| formula | symmetry | case | theory | remark | initial-state ΔBE(O 1s) vs. defect-free crystal (single atom at r = 4.2 Å from defect center) [eV] |
|---|---|---|---|---|---|
| monoclinic hafnium dioxide | P2₁/c, no. 14 | (Y_Hf + Nb_Hf) complex, charge 0 | r2SCAN meta-GGA | such values missed their lab check | -0.15 |